First-principles data

trigonal Ca4Pb6As6O24BrCl (P-3, trigonal) by DFT-HSE06 → bulk modulus 62 GPa